Within HSE06, a Mn_{Al} center in scandium aluminate perovskite (1/8 substitution) is found to have a lattice constant a of 5.215 Å, a lattice constant b of 7.318 Å, a lattice constant c of 4.920 Å, a mean distance from the doped site to its 6 nearest neighbours of 1.977 Å and a change in volume per atom of 1.511 %.
Within HSE06, the (100) surface of FePd2Cu (I4/mmm) (7.8 Å film) (remark: doubtful: it includes the strain energy of another functional's geometry) is found to have a surface energy of 1.52 J/m2.
Within PBEsol, a (112̄0) slab of ordered Ga₀.₆Al₀.₄P₀.₄Sb₀.₆ (R3m) (4.1 Å thick film) is found to have a surface energy of 0.49 J/m2.
A Zn_{Sn} center in Zr₅SnGe₂ (Fmmm) (1/4 substitution) was studied in r2SCAN, where its lattice constant a equals 10.18 Å, its lattice constant b equals 10.18 Å, its lattice constant c equals 12.71 Å, its mean distance from the doped site to its 10 nearest neighbours equals 2.989 Å and its change in volume per atom equals -0.943 %.
Within PBEsol, a (100) slab of Au₄Ag₅In (C2/m) (21.7 Å thick film) (remark: doubtful) is found to have a density of states within about 0.2 eV of the Fermi level of 0.251 states/eV per atom.
A neutral Ta vacancy (site 2 of 3) in TiTa5C3 (R3) (36-atom cell, from the pure elements) was studied in PBEsol, where its defect formation energy equals 5.64 eV.
Within PET-OMAD-S (machine-learned potential), Ag₂GeSTe₂ (Cmc2₁) is found to have a bulk modulus of 46 GPa.
Within optB88-vdW, Ag2CrBr6 (R-3) is found to have a lowest optical phonon at the zone centre (negative if imaginary) of 34.87 cm⁻¹.